Calculated properties

zinc-blende GaP (space group F-43m), -1.6% biaxial strain in the (001) plane / GGA-PBE / hole effective mass mh* harmonically averaged over directions: 0.218 m0 / energy difference ΔE with respect to the unstrained lattice: 4.430 meV per atom / average in-plane stress (tensile positive): -2.208 GPa; vs experimental value: unstrained GaP (F-43m): hole mass 0.6 m_e (single value)
tetragonal TiZrHf2N4 (space group I-4m2) / RPBE / average DOS within approximately ±0.2 eV of the Fermi level: 0.369 states/eV per atom
hexagonal CuCaP (space group P63/mmc) / PW91 (remark: doubtful) / average DOS within approximately ±0.2 eV of the Fermi level: 0.095 states/eV per atom
wurtzite zinc(II) oxide / GW (G0W0 from PBE) / calculated electronic band gap: 2.04 eV; vs experimental value: band gap 3.37 eV (300 K)
rock-salt scandium monoselenide (space group Fm-3m) / r²SCAN / bulk modulus B: 88 GPa
cubic trilithium antimonide (space group Fm-3m), -0.5% uniaxial strain along [111] / r²SCAN / energy difference ΔE with respect to the unstrained lattice: 0.226 meV per atom / uniaxial tensile stress (negative in compression): -0.537 GPa
Zr4CN3 (space group Pm-3m), on the lattice of Ti4CN3 / revPBE / calculated electronic band gap: 0.00 eV
tetragonal Ga2CuIr (space group P4/mmm), on the lattice of IrCuAl2 / r²SCAN / calculated electronic band gap: 0.00 eV
tetragonal VWC (space group I-4m2) / PET-OMAD-S (machine-learned potential) / VRH shear modulus G: 92.70 GPa / polycrystalline Young's modulus (Hill): 245.4 GPa / single-crystal elastic constant C11: 533.4 GPa / single-crystal elastic constant C12: 157.6 GPa / single-crystal elastic constant C13: 175.2 GPa / single-crystal elastic constant C33: 215.9 GPa
tetragonal Ni2LuYSb2 (space group P-4m2) / GGA-PBEsol / volumetric mass density: 8.585 g/cm^3 / ⟨dNN⟩: 2.693 Å / avg. distance from Lu to its 4 NNs: 2.684 Å / avg. distance from Y to its 4 NNs: 2.710 Å
L12 LaPd3 (space group Pm-3m) / optB88-vdW / average DOS within approximately ±0.4 eV of the Fermi level: 0.303 states/eV per atom
gamma-TiAl (space group P4/mmm) / EAM (force field) (remark: doubtful: the cell and its end members may not have kept one structure) / ΔH_mix from the Fm-3m end members Al and Ti: -409.3 meV per atom